Computed values

MACE-MPA-0+D3(BJ) (machine-learned potential) predicts that ZrSiO₄ (zirconium orthosilicate) (space group P2) has a formation energy per atom of -3.08 eV per atom. Experimentally, ZrSiO4 (zircon, I41/amd) has a formation enthalpy of -2033.4 kJ/mol.
MACE-MPA-0 (machine-learned potential) predicts that Ge₂MgO₆Zn (space group R3) has a formation energy per atom of -2.00 eV per atom.
LDA gives N₂TiZr (space group R3̄m) (remark: doubtful: it includes the strain energy of another functional's geometry) a formation energy per atom of -2.36 eV per atom.
PBE gives CrN₂Ti (space group P4/mmm) (remark: doubtful: it includes the strain energy of another functional's geometry) a formation energy per atom of -1.18 eV per atom.
PBEsol gives As₃GaIn₄Sb₂ (space group Cm) a formation energy per atom of -0.15 eV per atom.
SevenNet-0 (machine-learned potential) predicts that Ba₃O₅Ti (space group I4/mcm) has a formation energy per atom of -2.95 eV per atom.
MACE-MPA-0 (machine-learned potential) predicts that CdHgMgSe₄Zn (space group Pm) has a formation energy per atom of -0.70 eV per atom.
LDA predicts that Al₄Cu₂NiRu (space group Cmmm) (remark: doubtful: it includes the strain energy of another functional's geometry) has a formation energy per atom of -0.46 eV per atom.
PBEsol gives In2PSb (space group P3m1) (remark: doubtful: it includes the strain energy of another functional's geometry) a formation energy per atom of -0.06 eV per atom.
AM05 gives a sheet of Ge2Sc2S5 (space group P-3m1) (1 layer) (remark: doubtful: it includes the strain energy of another functional's geometry) a formation energy per atom of -1.15 eV per atom.
PBE predicts that CoFe₂Ni (space group P4/mmm) has a formation energy per atom of 0.01 eV per atom.
PBEsol gives Al₃AsSb₂ (space group P3m1) a formation energy per atom of -0.18 eV per atom.
SevenNet-0 (machine-learned potential) predicts that CsKAgGaF6 (space group F-43m) has a formation energy per atom of -2.42 eV per atom.
r²SCAN+D3(BJ) gives AsI₆Sb (space group R3) a formation energy per atom of -0.56 eV per atom.
r2SCAN predicts that O₈Si₃Ti (space group P3m1) has a formation energy per atom of -3.02 eV per atom.
PBEsol gives a two-dimensional (2D) nanosheet of Nb₃S₂Se₆Sn a formation energy per atom of -0.66 eV per atom.
PBEsol predicts that Ag₅Co₃PdSn₃ (space group P3m1) has a formation energy per atom of 0.09 eV per atom.
PBE gives a two-dimensional (2D) nanosheet of Hf₂S₅Se₃Zr₂ (remark: doubtful: it includes the strain energy of another functional's geometry) a formation energy per atom of -1.49 eV per atom.
optB88-vdW gives Hf₂S₆Sn (space group C2/m) a formation energy per atom of -1.38 eV per atom.
PBEsol gives MoN₆W₃Zr₂ (space group Cm) a formation energy per atom of -0.85 eV per atom.
PBE+D3(BJ) gives a sheet of ZrSSe (space group R3m) (1 layer) a formation energy per atom of -1.25 eV per atom.
PBE gives SSe₂Sn₃ (space group P3̄m1) (remark: doubtful: it includes the strain energy of another functional's geometry) a formation energy per atom of -0.41 eV per atom.
PBEsol gives W2TaMo (space group Ama2) a formation energy per atom of 0.10 eV per atom.
PBEsol gives Al₅CoNi₄ (space group P4/mmm) a formation energy per atom of -0.67 eV per atom.
r²SCAN+rVV10 gives Bi2SbAsSe3Te3 (space group Pm) (remark: doubtful: it includes the strain energy of another functional's geometry) a formation energy per atom of -0.21 eV per atom.
PBE predicts that In₃P₂Sb (space group Imm2) has a formation energy per atom of -0.17 eV per atom.
rev-vdW-DF2 predicts that ZrBr (zirconium monobromide) (space group R3̄m) has a formation energy per atom of -1.23 eV per atom.
PBE predicts that RuCoPt3Al5 (space group Amm2) has a formation energy per atom of -0.85 eV per atom.
LAK gives Al₂Bi₂Ga₂PSb (space group C2) (remark: doubtful: it includes the strain energy of another functional's geometry) a formation energy per atom of -0.14 eV per atom.
PBE gives Al₃MnNi₄ (space group Im3̄m) (remark: not the ground state; doubtful: it includes the strain energy of another functional's geometry) a formation energy per atom of -0.49 eV per atom.
MACE-MPA-0 (machine-learned potential) predicts that AgNbO3 (space group P4/mbm) has a formation energy per atom of -1.91 eV per atom.
PBE+D3(BJ) gives CsSrCl₃ (cesium strontium chloride) (space group Cmcm) a formation energy per atom of -2.44 eV per atom.